Relaxed structures from a DFT study of Ir(CH2CHCHCH2)Cp adsorbed on Ir(111) precovered with 5.6 CO per nm²

They can include metastable forms and reference structures, such as a clean host or a free molecule. Learned potentials proposed many of the starting structures, and made any amorphous part.

A slab (C18H11Ir151O9), relaxed in rev-vdW-DF2 with the first 100 atoms held:
189
Lattice="13.643 0 0 -6.8215 11.8152 0 0 0 32.5" pbc="T T F"
Ir 1.364 0.788 6
Ir 4.093 0.788 6
Ir 6.821 0.788 6
Ir 9.55 0.788 6
Ir 12.279 0.788 6
Ir 0 3.151 6
Ir 2.729 3.151 6
Ir 5.457 3.151 6
Ir 8.186 3.151 6
Ir 10.914 3.151 6
Ir -1.364 5.514 6
Ir 1.364 5.514 6
Ir 4.093 5.514 6
Ir 6.822 5.514 6
Ir 9.55 5.514 6
Ir -2.729 7.877 6
Ir 0 7.877 6
Ir 2.729 7.877 6
Ir 5.457 7.877 6
Ir 8.186 7.877 6
Ir -4.093 10.24 6
Ir -1.364 10.24 6
Ir 1.364 10.24 6
Ir 4.093 10.24 6
Ir 6.822 10.24 6
Ir 0 0 8.228
Ir 2.729 0 8.228
Ir 5.457 0 8.228
Ir 8.186 0 8.228
Ir 10.914 0 8.228
Ir -1.364 2.363 8.228
Ir 1.364 2.363 8.228
Ir 4.093 2.363 8.228
Ir 6.822 2.363 8.228
Ir 9.55 2.363 8.228
Ir -2.729 4.726 8.228
Ir 0 4.726 8.228
Ir 2.729 4.726 8.228
Ir 5.457 4.726 8.228
Ir 8.186 4.726 8.228
Ir -4.093 7.089 8.228
Ir -1.364 7.089 8.228
Ir 1.364 7.089 8.228
Ir 4.093 7.089 8.228
Ir 6.821 7.089 8.228
Ir -5.457 9.452 8.228
Ir -2.729 9.452 8.228
Ir 0 9.452 8.228
Ir 2.729 9.452 8.228
Ir 5.457 9.452 8.228
Ir 0 1.575 10.456
Ir 2.729 1.575 10.456
Ir 5.457 1.575 10.456
Ir 8.186 1.575 10.456
Ir 10.914 1.575 10.456
Ir -1.364 3.938 10.456
Ir 1.364 3.938 10.456
Ir 4.093 3.938 10.456
Ir 6.822 3.938 10.456
Ir 9.55 3.938 10.456
Ir -2.729 6.301 10.456
Ir 0 6.301 10.456
Ir 2.729 6.301 10.456
Ir 5.457 6.301 10.456
Ir 8.186 6.301 10.456
Ir -4.093 8.665 10.456
Ir -1.364 8.665 10.456
Ir 1.364 8.665 10.456
Ir 4.093 8.665 10.456
Ir 6.821 8.665 10.456
Ir -5.457 11.027 10.456
Ir -2.729 11.027 10.456
Ir 0 11.027 10.456
Ir 2.729 11.027 10.456
Ir 5.457 11.027 10.456
Ir 1.364 0.788 12.684
Ir 4.093 0.788 12.684
Ir 6.821 0.788 12.684
Ir 9.55 0.788 12.684
Ir 12.279 0.788 12.684
Ir 0 3.151 12.684
Ir 2.729 3.151 12.684
Ir 5.457 3.151 12.684
Ir 8.186 3.151 12.684
Ir 10.914 3.151 12.684
Ir -1.364 5.514 12.684
Ir 1.364 5.514 12.684
Ir 4.093 5.514 12.684
Ir 6.822 5.514 12.684
Ir 9.55 5.514 12.684
Ir -2.729 7.877 12.684
Ir 0 7.877 12.684
Ir 2.729 7.877 12.684
Ir 5.457 7.877 12.684
Ir 8.186 7.877 12.684
Ir -4.093 10.24 12.684
Ir -1.364 10.24 12.684
Ir 1.364 10.24 12.684
Ir 4.093 10.24 12.684
Ir 6.822 10.24 12.684
Ir 2.734 0.014 14.931
Ir 5.448 0.001 14.904
Ir 8.186 0.006 14.892
Ir -1.369 2.369 14.893
Ir 1.364 2.36 14.889
Ir 4.081 2.353 14.9
Ir 6.835 2.371 14.924
Ir 9.532 2.359 14.906
Ir -2.719 4.725 14.926
Ir -0.018 4.726 14.903
Ir 2.727 4.733 14.892
Ir 5.462 4.722 14.896
Ir 8.178 4.714 14.906
Ir -4.087 7.085 14.9
Ir -1.375 7.073 14.91
Ir 1.374 7.091 14.93
Ir 4.077 7.087 14.905
Ir 6.821 7.095 14.895
Ir 0.009 9.441 14.9
Ir 2.723 9.439 14.903
Ir 8.168 9.448 14.906
Ir -2.728 9.46 14.907
Ir 5.468 9.456 14.929
Ir 4.097 11.808 14.898
Ir 6.812 11.801 14.901
Ir -0.006 1.57 17.042
Ir 10.912 1.576 17.045
Ir 1.361 3.949 17.041
Ir 4.096 3.934 17.041
Ir 5.46 6.304 17.044
Ir 8.184 6.299 17.046
Ir -0.004 11.026 17.042
Ir 2.729 11.025 17.047
Ir 5.447 1.573 17.055
Ir 9.543 3.929 17.062
Ir -0.005 6.295 17.067
Ir -4.082 8.677 17.056
Ir -1.373 8.669 17.059
Ir 4.09 8.661 17.064
Ir -5.458 11.026 17.059
Ir -2.714 11.019 17.169
Ir 2.714 1.599 17.299
Ir 8.194 1.554 17.309
Ir -1.35 3.916 17.3
Ir 6.812 3.963 17.308
Ir -2.741 6.322 17.306
Ir 2.743 6.279 17.303
Ir 6.834 8.646 17.305
Ir 1.359 8.683 17.3
Ir 5.448 11.052 17.308
C 8.227 1.356 19.136
C 2.482 1.858 19.104
C -1.201 3.704 19.126
C 6.695 4.09 19.14
C 2.858 6.054 19.129
C -2.911 6.256 19.133
C 6.919 8.473 19.132
C 1.38 8.758 19.134
C 5.375 11.204 19.14
H 4.322 0.364 19.448
C -2.588 11.087 19.471
H -0.42 10.572 19.902
H -4.804 10.823 19.9
C -1.468 10.307 20.02
C -3.786 10.456 20.024
O 2.326 2.027 20.244
O 8.224 1.214 20.288
O -1.1 3.561 20.271
O 6.612 4.165 20.294
O 2.931 5.9 20.275
O -3.03 6.173 20.285
O 6.981 8.37 20.287
O 1.396 8.802 20.294
O 5.341 11.302 20.295
C -1.966 9.135 20.64
C -3.411 9.245 20.675
H -1.377 8.312 21.035
H -4.092 8.507 21.088
Ir -2.587 10.897 21.852
H 6.409 0.775 22.62
H 4.134 1.817 22.642
C 5.594 0.226 23.094
C 4.302 0.837 23.096
H 2.156 0.41 23.279
C 3.166 0.026 23.427
H -4.229 9.784 23.803
C -3.378 10.467 23.766
H -0.914 11.388 23.912
H -2.583 10.218 24.475

A slab (C18H11Ir151O9), relaxed in rev-vdW-DF2 with the first 100 atoms held:
189
Lattice="13.643 0 0 -6.8215 11.8152 0 0 0 32.5" pbc="T T F"
Ir 1.364 0.788 6
Ir 4.093 0.788 6
Ir 6.821 0.788 6
Ir 9.55 0.788 6
Ir 12.279 0.788 6
Ir 0 3.151 6
Ir 2.729 3.151 6
Ir 5.457 3.151 6
Ir 8.186 3.151 6
Ir 10.914 3.151 6
Ir -1.364 5.514 6
Ir 1.364 5.514 6
Ir 4.093 5.514 6
Ir 6.822 5.514 6
Ir 9.55 5.514 6
Ir -2.729 7.877 6
Ir 0 7.877 6
Ir 2.729 7.877 6
Ir 5.457 7.877 6
Ir 8.186 7.877 6
Ir -4.093 10.24 6
Ir -1.364 10.24 6
Ir 1.364 10.24 6
Ir 4.093 10.24 6
Ir 6.822 10.24 6
Ir 0 0 8.228
Ir 2.729 0 8.228
Ir 5.457 0 8.228
Ir 8.186 0 8.228
Ir 10.914 0 8.228
Ir -1.364 2.363 8.228
Ir 1.364 2.363 8.228
Ir 4.093 2.363 8.228
Ir 6.822 2.363 8.228
Ir 9.55 2.363 8.228
Ir -2.729 4.726 8.228
Ir 0 4.726 8.228
Ir 2.729 4.726 8.228
Ir 5.457 4.726 8.228
Ir 8.186 4.726 8.228
Ir -4.093 7.089 8.228
Ir -1.364 7.089 8.228
Ir 1.364 7.089 8.228
Ir 4.093 7.089 8.228
Ir 6.821 7.089 8.228
Ir -5.457 9.452 8.228
Ir -2.729 9.452 8.228
Ir 0 9.452 8.228
Ir 2.729 9.452 8.228
Ir 5.457 9.452 8.228
Ir 0 1.575 10.456
Ir 2.729 1.575 10.456
Ir 5.457 1.575 10.456
Ir 8.186 1.575 10.456
Ir 10.914 1.575 10.456
Ir -1.364 3.938 10.456
Ir 1.364 3.938 10.456
Ir 4.093 3.938 10.456
Ir 6.822 3.938 10.456
Ir 9.55 3.938 10.456
Ir -2.729 6.301 10.456
Ir 0 6.301 10.456
Ir 2.729 6.301 10.456
Ir 5.457 6.301 10.456
Ir 8.186 6.301 10.456
Ir -4.093 8.665 10.456
Ir -1.364 8.665 10.456
Ir 1.364 8.665 10.456
Ir 4.093 8.665 10.456
Ir 6.821 8.665 10.456
Ir -5.457 11.027 10.456
Ir -2.729 11.027 10.456
Ir 0 11.027 10.456
Ir 2.729 11.027 10.456
Ir 5.457 11.027 10.456
Ir 1.364 0.788 12.684
Ir 4.093 0.788 12.684
Ir 6.821 0.788 12.684
Ir 9.55 0.788 12.684
Ir 12.279 0.788 12.684
Ir 0 3.151 12.684
Ir 2.729 3.151 12.684
Ir 5.457 3.151 12.684
Ir 8.186 3.151 12.684
Ir 10.914 3.151 12.684
Ir -1.364 5.514 12.684
Ir 1.364 5.514 12.684
Ir 4.093 5.514 12.684
Ir 6.822 5.514 12.684
Ir 9.55 5.514 12.684
Ir -2.729 7.877 12.684
Ir 0 7.877 12.684
Ir 2.729 7.877 12.684
Ir 5.457 7.877 12.684
Ir 8.186 7.877 12.684
Ir -4.093 10.24 12.684
Ir -1.364 10.24 12.684
Ir 1.364 10.24 12.684
Ir 4.093 10.24 12.684
Ir 6.822 10.24 12.684
Ir 2.733 0.015 14.932
Ir 5.449 0.002 14.903
Ir 8.187 0.006 14.891
Ir -1.369 2.369 14.893
Ir 1.364 2.361 14.889
Ir 4.082 2.353 14.9
Ir 6.836 2.37 14.925
Ir 9.532 2.359 14.906
Ir -2.719 4.726 14.927
Ir -0.019 4.726 14.903
Ir 2.727 4.733 14.892
Ir 5.462 4.722 14.896
Ir 8.179 4.714 14.906
Ir -4.087 7.084 14.898
Ir -1.375 7.074 14.909
Ir 1.374 7.092 14.93
Ir 4.077 7.087 14.905
Ir 6.821 7.095 14.894
Ir 0.009 9.441 14.9
Ir 2.723 9.439 14.904
Ir 8.167 9.448 14.906
Ir -2.73 9.463 14.911
Ir 5.468 9.457 14.93
Ir 4.097 11.808 14.898
Ir 6.811 11.802 14.9
Ir -0.006 1.57 17.042
Ir 10.913 1.576 17.045
Ir 4.097 3.934 17.041
Ir 1.361 3.95 17.04
Ir 5.461 6.304 17.045
Ir 8.185 6.298 17.046
Ir -0.005 11.027 17.041
Ir 2.729 11.025 17.047
Ir 5.447 1.572 17.056
Ir 9.543 3.929 17.062
Ir -0.005 6.296 17.067
Ir -4.081 8.677 17.055
Ir -1.373 8.669 17.058
Ir 4.091 8.662 17.064
Ir -5.457 11.025 17.06
Ir -2.718 11.019 17.178
Ir 2.715 1.598 17.294
Ir 8.195 1.554 17.309
Ir -1.35 3.917 17.301
Ir 6.812 3.962 17.308
Ir -2.741 6.323 17.307
Ir 2.743 6.279 17.303
Ir 6.835 8.646 17.305
Ir 1.359 8.684 17.303
Ir 5.448 11.052 17.309
C 8.243 1.351 19.135
C 2.468 1.884 19.094
C -1.204 3.707 19.126
C 6.699 4.086 19.141
C 2.858 6.058 19.129
C -2.901 6.273 19.134
C 6.925 8.47 19.131
C 1.377 8.759 19.135
C 5.378 11.202 19.141
H 4.324 0.343 19.441
C -2.599 11.06 19.456
H -0.424 10.55 19.871
C -1.47 10.303 20.034
H -4.812 10.807 19.959
C -3.791 10.454 20.094
O 2.294 2.079 20.226
O 8.256 1.204 20.287
O -1.107 3.566 20.272
O 6.62 4.159 20.295
O 2.93 5.907 20.276
O -3.011 6.202 20.288
O 6.992 8.365 20.286
O 1.39 8.806 20.296
O 5.346 11.299 20.296
C -1.968 9.16 20.711
C -3.405 9.252 20.744
H -1.37 8.362 21.144
H -4.08 8.531 21.198
Ir -2.542 11.056 21.781
H 6.818 0.192 22.628
H 1.935 0.439 22.843
C 5.767 0.383 22.847
H 5.484 1.438 22.79
H 3.396 1.542 22.88
C 3.016 0.522 22.969
C -1.721 11.305 23.738
C -3.159 11.377 23.802
H -1.205 10.472 24.221
H -3.71 10.599 24.333

A slab (C18H11Ir151O9), relaxed in rev-vdW-DF2 with the first 100 atoms held:
189
Lattice="13.643 0 0 -6.8215 11.8152 0 0 0 32.5" pbc="T T F"
Ir 1.364 0.788 6
Ir 4.093 0.788 6
Ir 6.821 0.788 6
Ir 9.55 0.788 6
Ir 12.279 0.788 6
Ir 0 3.151 6
Ir 2.729 3.151 6
Ir 5.457 3.151 6
Ir 8.186 3.151 6
Ir 10.914 3.151 6
Ir -1.364 5.514 6
Ir 1.364 5.514 6
Ir 4.093 5.514 6
Ir 6.822 5.514 6
Ir 9.55 5.514 6
Ir -2.729 7.877 6
Ir 0 7.877 6
Ir 2.729 7.877 6
Ir 5.457 7.877 6
Ir 8.186 7.877 6
Ir -4.093 10.24 6
Ir -1.364 10.24 6
Ir 1.364 10.24 6
Ir 4.093 10.24 6
Ir 6.822 10.24 6
Ir 0 0 8.228
Ir 2.729 0 8.228
Ir 5.457 0 8.228
Ir 8.186 0 8.228
Ir 10.914 0 8.228
Ir -1.364 2.363 8.228
Ir 1.364 2.363 8.228
Ir 4.093 2.363 8.228
Ir 6.822 2.363 8.228
Ir 9.55 2.363 8.228
Ir -2.729 4.726 8.228
Ir 0 4.726 8.228
Ir 2.729 4.726 8.228
Ir 5.457 4.726 8.228
Ir 8.186 4.726 8.228
Ir -4.093 7.089 8.228
Ir -1.364 7.089 8.228
Ir 1.364 7.089 8.228
Ir 4.093 7.089 8.228
Ir 6.821 7.089 8.228
Ir -5.457 9.452 8.228
Ir -2.729 9.452 8.228
Ir 0 9.452 8.228
Ir 2.729 9.452 8.228
Ir 5.457 9.452 8.228
Ir 0 1.575 10.456
Ir 2.729 1.575 10.456
Ir 5.457 1.575 10.456
Ir 8.186 1.575 10.456
Ir 10.914 1.575 10.456
Ir -1.364 3.938 10.456
Ir 1.364 3.938 10.456
Ir 4.093 3.938 10.456
Ir 6.822 3.938 10.456
Ir 9.55 3.938 10.456
Ir -2.729 6.301 10.456
Ir 0 6.301 10.456
Ir 2.729 6.301 10.456
Ir 5.457 6.301 10.456
Ir 8.186 6.301 10.456
Ir -4.093 8.665 10.456
Ir -1.364 8.665 10.456
Ir 1.364 8.665 10.456
Ir 4.093 8.665 10.456
Ir 6.821 8.665 10.456
Ir -5.457 11.027 10.456
Ir -2.729 11.027 10.456
Ir 0 11.027 10.456
Ir 2.729 11.027 10.456
Ir 5.457 11.027 10.456
Ir 1.364 0.788 12.684
Ir 4.093 0.788 12.684
Ir 6.821 0.788 12.684
Ir 9.55 0.788 12.684
Ir 12.279 0.788 12.684
Ir 0 3.151 12.684
Ir 2.729 3.151 12.684
Ir 5.457 3.151 12.684
Ir 8.186 3.151 12.684
Ir 10.914 3.151 12.684
Ir -1.364 5.514 12.684
Ir 1.364 5.514 12.684
Ir 4.093 5.514 12.684
Ir 6.822 5.514 12.684
Ir 9.55 5.514 12.684
Ir -2.729 7.877 12.684
Ir 0 7.877 12.684
Ir 2.729 7.877 12.684
Ir 5.457 7.877 12.684
Ir 8.186 7.877 12.684
Ir -4.093 10.24 12.684
Ir -1.364 10.24 12.684
Ir 1.364 10.24 12.684
Ir 4.093 10.24 12.684
Ir 6.822 10.24 12.684
Ir 0.004 0.004 14.904
Ir 5.46 0.012 14.928
Ir 8.177 0.001 14.904
Ir 10.917 0.007 14.892
Ir 1.354 2.377 14.903
Ir 4.094 2.357 14.891
Ir 6.811 2.352 14.9
Ir 9.57 2.372 14.931
Ir 12.262 2.375 14.933
Ir 0.008 4.709 14.918
Ir 2.721 4.723 14.894
Ir 5.457 4.733 14.888
Ir 8.188 4.724 14.895
Ir 10.905 4.708 14.922
Ir -4.093 7.092 14.895
Ir -1.368 7.083 14.893
Ir 1.37 7.082 14.887
Ir 4.112 7.095 14.927
Ir 6.809 7.088 14.904
Ir -2.748 9.448 14.903
Ir 2.743 9.447 14.892
Ir 5.456 9.443 14.899
Ir -5.451 9.459 14.924
Ir 0.001 9.462 14.901
Ir -4.104 11.803 14.902
Ir 2.723 1.571 17.048
Ir 4.096 3.945 17.036
Ir 6.811 3.932 17.037
Ir 8.182 6.308 17.045
Ir 2.719 11.02 17.04
Ir 5.459 11.025 17.047
Ir 0.009 1.568 17.057
Ir 8.166 1.559 17.057
Ir -2.716 6.319 17.053
Ir 0.013 6.338 17.061
Ir 2.713 6.305 17.06
Ir -1.351 8.649 17.064
Ir 1.353 8.648 17.059
Ir 6.818 8.662 17.061
Ir -2.732 11.027 17.057
Ir 0.008 11.009 17.157
Ir 10.905 1.532 17.307
Ir 5.442 1.585 17.309
Ir 1.401 3.942 17.305
Ir -1.359 3.961 17.272
Ir 9.502 3.957 17.294
Ir 5.471 6.279 17.302
Ir -4.083 8.642 17.303
Ir 4.089 8.683 17.294
Ir -5.466 11.053 17.309
C 10.862 1.272 19.128
C 5.244 1.772 19.124
C 1.68 3.932 19.127
C 9.215 4.047 19.114
C -1.345 4.154 19.105
C 5.578 6.052 19.129
C -4.047 8.448 19.128
C 4.16 8.774 19.126
C -5.534 11.198 19.141
C 0.086 10.875 19.534
H 6.93 0.142 19.656
H -2.117 10.423 19.816
C -1.087 10.075 19.867
C 1.234 10.054 19.924
H 2.264 10.397 19.915
C 0.79 8.728 20.199
C -0.658 8.751 20.209
O 10.812 1.093 20.274
O 5.113 1.882 20.274
O 1.87 3.935 20.27
O 9.022 4.096 20.256
O -1.342 4.289 20.256
O 5.643 5.896 20.275
O -4.008 8.329 20.283
O 4.207 8.828 20.285
O -5.566 11.291 20.297
H -1.303 7.898 20.404
H 1.418 7.864 20.405
Ir 0.035 10.089 21.796
H 2.01 11.761 22.998
H 6.458 0.722 23.201
C 1.254 11.038 23.309
H -1.493 8.385 23.385
H -2.183 10.819 23.434
C -0.095 11.499 23.414
C -0.718 9.14 23.533
C -1.137 10.519 23.519
H 1.632 10.251 23.967
H 0.098 8.813 24.184

A slab (C18H11Ir151O9), relaxed in rev-vdW-DF2 with the first 100 atoms held:
189
Lattice="13.643 0 0 -6.8215 11.8152 0 0 0 32.5" pbc="T T F"
Ir 1.364 0.788 6
Ir 4.093 0.788 6
Ir 6.821 0.788 6
Ir 9.55 0.788 6
Ir 12.279 0.788 6
Ir 0 3.151 6
Ir 2.729 3.151 6
Ir 5.457 3.151 6
Ir 8.186 3.151 6
Ir 10.914 3.151 6
Ir -1.364 5.514 6
Ir 1.364 5.514 6
Ir 4.093 5.514 6
Ir 6.822 5.514 6
Ir 9.55 5.514 6
Ir -2.729 7.877 6
Ir 0 7.877 6
Ir 2.729 7.877 6
Ir 5.457 7.877 6
Ir 8.186 7.877 6
Ir -4.093 10.24 6
Ir -1.364 10.24 6
Ir 1.364 10.24 6
Ir 4.093 10.24 6
Ir 6.822 10.24 6
Ir 0 0 8.228
Ir 2.729 0 8.228
Ir 5.457 0 8.228
Ir 8.186 0 8.228
Ir 10.914 0 8.228
Ir -1.364 2.363 8.228
Ir 1.364 2.363 8.228
Ir 4.093 2.363 8.228
Ir 6.822 2.363 8.228
Ir 9.55 2.363 8.228
Ir -2.729 4.726 8.228
Ir 0 4.726 8.228
Ir 2.729 4.726 8.228
Ir 5.457 4.726 8.228
Ir 8.186 4.726 8.228
Ir -4.093 7.089 8.228
Ir -1.364 7.089 8.228
Ir 1.364 7.089 8.228
Ir 4.093 7.089 8.228
Ir 6.821 7.089 8.228
Ir -5.457 9.452 8.228
Ir -2.729 9.452 8.228
Ir 0 9.452 8.228
Ir 2.729 9.452 8.228
Ir 5.457 9.452 8.228
Ir 0 1.575 10.456
Ir 2.729 1.575 10.456
Ir 5.457 1.575 10.456
Ir 8.186 1.575 10.456
Ir 10.914 1.575 10.456
Ir -1.364 3.938 10.456
Ir 1.364 3.938 10.456
Ir 4.093 3.938 10.456
Ir 6.822 3.938 10.456
Ir 9.55 3.938 10.456
Ir -2.729 6.301 10.456
Ir 0 6.301 10.456
Ir 2.729 6.301 10.456
Ir 5.457 6.301 10.456
Ir 8.186 6.301 10.456
Ir -4.093 8.665 10.456
Ir -1.364 8.665 10.456
Ir 1.364 8.665 10.456
Ir 4.093 8.665 10.456
Ir 6.821 8.665 10.456
Ir -5.457 11.027 10.456
Ir -2.729 11.027 10.456
Ir 0 11.027 10.456
Ir 2.729 11.027 10.456
Ir 5.457 11.027 10.456
Ir 1.364 0.788 12.684
Ir 4.093 0.788 12.684
Ir 6.821 0.788 12.684
Ir 9.55 0.788 12.684
Ir 12.279 0.788 12.684
Ir 0 3.151 12.684
Ir 2.729 3.151 12.684
Ir 5.457 3.151 12.684
Ir 8.186 3.151 12.684
Ir 10.914 3.151 12.684
Ir -1.364 5.514 12.684
Ir 1.364 5.514 12.684
Ir 4.093 5.514 12.684
Ir 6.822 5.514 12.684
Ir 9.55 5.514 12.684
Ir -2.729 7.877 12.684
Ir 0 7.877 12.684
Ir 2.729 7.877 12.684
Ir 5.457 7.877 12.684
Ir 8.186 7.877 12.684
Ir -4.093 10.24 12.684
Ir -1.364 10.24 12.684
Ir 1.364 10.24 12.684
Ir 4.093 10.24 12.684
Ir 6.822 10.24 12.684
Ir 2.734 0.014 14.931
Ir 5.448 0.001 14.904
Ir 8.186 0.006 14.892
Ir -1.369 2.369 14.893
Ir 1.364 2.36 14.889
Ir 4.081 2.354 14.9
Ir 6.835 2.371 14.924
Ir 9.532 2.359 14.906
Ir -2.719 4.726 14.926
Ir -0.019 4.726 14.903
Ir 2.727 4.733 14.892
Ir 5.462 4.722 14.896
Ir 8.179 4.714 14.906
Ir -4.087 7.085 14.9
Ir -1.375 7.074 14.91
Ir 1.374 7.091 14.93
Ir 4.077 7.087 14.905
Ir 6.821 7.095 14.895
Ir 0.009 9.441 14.9
Ir 2.723 9.439 14.903
Ir 8.168 9.448 14.906
Ir -2.728 9.46 14.908
Ir 5.468 9.456 14.929
Ir 4.097 11.808 14.898
Ir 6.812 11.802 14.901
Ir -0.006 1.57 17.042
Ir 10.912 1.576 17.045
Ir 1.361 3.949 17.041
Ir 4.096 3.934 17.041
Ir 5.46 6.304 17.045
Ir 8.184 6.299 17.046
Ir -0.004 11.026 17.042
Ir 2.729 11.025 17.047
Ir 5.447 1.573 17.055
Ir 9.543 3.929 17.062
Ir -0.005 6.295 17.067
Ir -4.082 8.677 17.056
Ir -1.373 8.669 17.059
Ir 4.09 8.662 17.064
Ir -5.458 11.026 17.06
Ir -2.714 11.018 17.17
Ir 2.714 1.599 17.299
Ir 8.194 1.554 17.309
Ir -1.35 3.917 17.301
Ir 6.812 3.963 17.308
Ir -2.741 6.322 17.307
Ir 2.743 6.279 17.303
Ir 6.834 8.646 17.305
Ir 1.359 8.684 17.301
Ir 5.448 11.052 17.308
C 8.227 1.356 19.136
C 2.48 1.861 19.103
C -1.203 3.706 19.126
C 6.693 4.089 19.14
C 2.858 6.054 19.129
C -2.909 6.264 19.133
C 6.92 8.475 19.132
C 1.379 8.758 19.134
C 5.375 11.204 19.14
H 4.322 0.367 19.442
C -2.586 11.09 19.474
H -0.419 10.58 19.908
H -4.803 10.829 19.904
C -1.466 10.316 20.03
C -3.785 10.463 20.032
O 2.324 2.031 20.243
O 8.224 1.214 20.288
O -1.103 3.564 20.271
O 6.608 4.162 20.294
O 2.931 5.899 20.275
O -3.027 6.188 20.286
O 6.984 8.372 20.287
O 1.395 8.802 20.295
O 5.34 11.303 20.295
C -1.964 9.15 20.663
C -3.409 9.26 20.696
H -1.374 8.332 21.065
H -4.09 8.526 21.118
Ir -2.585 10.926 21.855
H 6.414 0.806 22.606
H 4.142 1.854 22.616
C 5.597 0.264 23.087
C 4.308 0.879 23.081
H 2.161 0.459 23.267
C 3.17 0.074 23.42
H -4.232 9.838 23.817
C -3.379 10.518 23.774
H -0.912 11.434 23.911
H -2.584 10.274 24.486
